We ran r2SCAN on MgNiCuZn (No. 216) and found that its N_3d(E_F) of Ni in states/(eV·Ni atom) is 0.59, its N_3d(E_F) of Cu in states/(eV·Cu atom) is 0.080 and its N_3d(E_F) of Zn in states/(eV·Zn atom) is 0.008.